Calculated properties

HSE06 ΔSCF on r2SCAN geometries run on amorphous InGaZnO4 of low density (5.24 g/cm³), Zn atom (neighbours O at 1.91, 1.96, 1.97 and 2.17 Å; nearest metal Zn at 3.02 Å; 2.62 Å from the defect) at interstitial H (charge +1; as a hydroxyl; nearest metals Zn at 2.4 Å, In at 2.6 Å, Zn at 2.6 Å, Zn at 2.8 Å and In at 2.9 Å) (remark: not checked against measurements; a learned potential made the glass; without the cell's charged background, about 0.2 eV higher per unit of positive charge) finished: core-level Zn 2p binding-energy shift (relative to its element's mean in the defect-free film) = 0.42 eV